Simulation summary

the aqueous conversion of [Ru(HO2)(OH)3(H2O)2] (octahedral, triplet, ligand bound by 1 O, protonated at O) to [Ru(HO2)(OH)3(H2O)] (trigonal bipyramidal, singlet, ligand bound by 1 O, protonated at O), balanced by liquid water; ligand, in any protonation state: peroxide by r2SCAN-D4/SMD//B3LYP-D4 with no outer waters (remark: not checked against measurements) → standard Gibbs energy change at 25 °C 5.8 kJ/mol
aqueous conversion of [NbO2(OH)3]²⁻ (distorted trigonal bipyramidal, singlet) to [NbO3(OH)]²⁻ (tetrahedral, singlet), balanced by liquid water by LC-ωPBE-D3(BJ)/SMD//B3LYP-D4 with no outer waters (remark: not checked against measurements) → standard Gibbs energy change at 25 °C 14.2 kJ/mol